First-principles data

According to HSEsol, tetragonal CrMo4Ta3(110) in P4/mmm, #123 (8.9 Å thick layer) has a DOS near E_F (about ±0.2 eV) of 0.575 states/eV per atom. At the PBEsol level, trigonal Al2YbGe2(0001) in P-3m1, #164 (6.7 Å thick layer) shows a DOS near E_F (about ±0.2 eV) of 2.629 states/eV per atom. According to PBEsol, YFePdSi2 in I-4m2 has a DOS near E_F (about ±0.2 eV) of 0.571 states/eV per atom, a Hill shear modulus of 90.13 GPa, a Hill Young's modulus E_H of 226.3 GPa, a C11 of 245.7 GPa, a C12 of 110.7 GPa and a C13 of 103.2 GPa. At the HSE06 level, tetragonal AgRhMg6(100) in I4/mmm, #139 (11.4 Å thick layer) shows a DOS near E_F (about ±0.2 eV) of 0.351 states/eV per atom.